Computed values

rhombohedral UCaO4 (R-3m) / PBEsol / static dielectric constant: 19
rhombohedral Rb2CaSe2O8 (R-3m), keeping the Rb2PbSe2O8 lattice / OFR2 / m_e*: 0.51 m_e
rhombohedral Ga7P5Sb2 (R3m), +1.5% biaxial strain parallel to (10-10) / PBEsol / strain component in the direction normal to (10-10): -1.013 %
monoclinic Zr10PdPt (C2/m) / PBEsol (remark: without LO-TO splitting) / highest Γ-point phonon frequency: 207 cm⁻¹